Simulation summary

| crystal | symmetry | case | functional | remark | result |
|---|---|---|---|---|---|
| GaInZnPd4Sc | No. 71 | - | MACE-MPA-0 (machine-learned potential) | doubtful: it relaxed to a cell whose proportions differ from the given one's by over 8% | aggregate shear-wave velocity V_S 1.711 km s⁻¹; Θ_D (elastic) 227.2 K |
| Al2BPAs2 | No. 156 | (11-20)-oriented surface, 3.7 Å thick film | HISS+SOC | - | computed E_g (direct) 1.776 eV |
| In2NiCa | - | (001) slab, thickness t ≈ 8 Å | HSE | - | electron work function 3.8 eV |
| erbium monosulfide | No. 225 | (110)-oriented surface, 9.7 Å thick film | GGA-PBEsol | not the ground state | spin polarization near the Fermi level -94.22 %; maximum local spin moment 2.439 μB |
| Co4Fe | - | (0001) slab, t_film ≈ 8 Å, surface ∥ parent {111}_cubic, outermost Co → Mn | vdW-DF2 | - | DOS near E_F (about ±0.2 eV) 0.935 states/eV per atom; spin polarization near the Fermi level -57.59 %; maximum local spin moment 3.788 μB |
| AlFeLa2O6 | No. 87 | (100)-oriented surface, 8.1 Å thick film | GGA-PBEsol | not the ground state | net magnetization 0.5 μB per atom |
| Pd5Zn4Al | P4/mmm | (101) surface, 9.0 Å film | HISS | - | electron work function 4.1 eV |
| Ga3P2As | C2/m | neutral P interstitial, 36-atom cell, from the pure elements | MS0 | doubtful: it includes the strain energy of another functional's geometry | E_f 3.2 eV |
| BiMg8 | No. 139 | (100)-oriented surface, 4.9 Å thick film | SevenNet-0 (machine-learned potential) | - | surface energy σ 0.6 J/m^2 |
| Ga2MnS2Se2 | No. 5 | - | r²SCAN | - | a 7.830 Å; lattice constant b 10.54 Å; c-axis lattice parameter 5.526 Å |
| Al7P3AsSb3 | No. 160 | Si(P) defect (site 2 of 3), on 1 of 9 sublattice sites | PET-OMat-S (machine-learned potential) | - | ΔE_sub 1.6 eV |
| Ga4AgCu3O8 | No. 166 | - | MACE-MPA-0 (machine-learned potential) | - | compression modulus 131 GPa |
| Ni4TiMg | No. 216 | V(Mg)× defect, 24-atom supercell, elemental reference states | GGA-PBEsol | - | E_f 2.2 eV |
| Pd3Ti2 | No. 63 | (100)-oriented surface, 14.1 Å thick film | GGA-PBEsol | - | DOS near E_F (about ±0.2 eV) 1.227 states/eV per atom |
| Ca6HfSe2S6 | Fm-3m | - | PET-OMAD-S (machine-learned potential) | - | V/N 24 Å3/atom |
| Y3CuAl3Si2 | P31m | Sn substituting for Al, 1 in 9 | DFT-LDA | doubtful: it includes the strain energy of another functional's geometry | ΔE_sub 0.4 eV |
| Sn4Zr2S5ClSe6 | No. 8 | large pair separation | r2SCAN+D3(BJ)-ATM | - | pair binding energy (negative = bound) 0.149 eV |
| GaBa2Te4 | No. 11 | H(i)× defect, 28-atom simulation cell | MS0 | doubtful | DOS near E_F (about ±0.4 eV) 0.112 states/eV per atom |
| Ir3V | No. 221 | Au(V) defect, on 1 of 8 sublattice sites | r2SCAN+rVV10 | - | DOS near E_F (about ±0.4 eV) 0.649 states/eV per atom |
| Mo2CSi | No. 187 | (11-20)-oriented surface, 8.9 Å thick film | DFT-LDA | - | DOS near E_F (about ±0.2 eV) 0.539 states/eV per atom |
| LuYLa2O6 | No. 14 | Ti(Lu) defect, on 1 of 4 sublattice sites | r²SCAN | - | net spin magnetisation per cell 1 μB; maximum local spin moment 0.705 μB |
| benitoite-type BaSi4O9 | - | Sb(Si) defect (6-fold site), on 1 of 8 sublattice sites | PBEsol+D3(BJ) | doubtful: it includes the strain energy of another functional's geometry | ΔE_sub 5.6 eV |
| Zn2AgSc | No. 216 | - | HSE | - | DOS near E_F (about ±0.4 eV) 0.350 states/eV per atom |
| SnCo3Nb2 | No. 194 | (10-10)-oriented surface, 8.6 Å thick film | MACE-MPA-0 (machine-learned potential) | - | surface energy σ 2.2 J/m^2 |
| Co3Ru5Ge2Si6 | No. 99 | Ni(Si) defect (site 4 of 6), 16.7% Ni doping | GGA-PBEsol | - | DOS near E_F (about ±0.4 eV) 0.606 states/eV per atom; spin polarization near the Fermi level -13.62 %; maximum local spin moment 0.747 μB |
| Ag4SiGeSe2Te4 | No. 8 | - | HSE | - | computed E_g 0.8 eV |
| TiVO4 | P21/m | - | HSE | - | V/N 16 Å3/atom |
| Ta2W2MoS10 | Cm | - | HSE06+D3(BJ) | doubtful: it includes the strain energy of another functional's geometry | E_f -1.1 eV/atom |
| Ti4Ta3NbC8 | P-1 | B substituting for C (site 4 of 4), 1 in 16 | GGA-PBEsol | - | ΔE_sub 0.5 eV |
| PtVNb6 | No. 139 | (100)-oriented surface, 11.4 Å thick film | GGA-PBEsol | - | electron work function 4.5 eV |
| FeB-type zirconium monogermanide | - | (001)-oriented surface, 5.4 Å thick film | GGA-PBEsol | - | electron work function 4.0 eV |
| RhRuHf2 | No. 225 | - | HSE12s | - | DOS near E_F (about ±0.4 eV) 0.630 states/eV per atom |